r2SCAN run on monoclinic CaMn2N3 (space group #13) finished: modulus of rigidity = 71 GPa, elastic modulus (E) = 180 GPa
r2SCAN run on orthorhombic Ni3Ga2Ge (space group #71) finished: volume = 13.8 Å³ per atom
r2SCAN+U run on Bi2FeO5 (space group P4212) finished: largest local moment = 2.91 μB, magnetization = 0.34 T, magnitude of the spin polarization at the Fermi level = 100 %, energy of the lowest non-ferromagnetic order relative to the ferromagnetic state = 5 meV per magnetic atom
HSE06+D3 run on sphalerite ZnTe finished: heat of formation = -0.53 eV atom⁻¹ [experimental value: formation enthalpy -28.5 kcal/mol, or -0.618 eV/atom (298 K)]